Computed values

Crystal & Space group & System & Theory & Result \\
\hline
Ta$_{2}$WMoCo$_{8}$ & P3m1, No. 156 & Ta-site Zr (Zr$_{Ta}$) (next to 12 Co, 3 Ta and 1 W), 1 out of 6 & GGA-PBEsol & substitution energy 0.05 eV \\
Na3Ba3PBi2 & P-62m & (10-10) surface, 7.2 Å film & r²SCAN & electron affinity 2.63 eV \\
Ti$_{3}$Cu$_{2}$Al & P4/mmm, No. 123 & Cu-site Co (Co$_{Cu}$), 1 out of 8 & r²SCAN & lattice constant a 2.824 Å; lattice constant c 11.10 Å; mean distance from the doped site to its 12 nearest neighbours 2.701 Å; change in volume per atom 0.431 % \\
MgHfPt$_{2}$Bi$_{2}$(110) slab & I$\bar{4}$2d, No. 122 & t$_{film}$ = 6.8 Å & HSE & calculated band gap 0.00 eV \\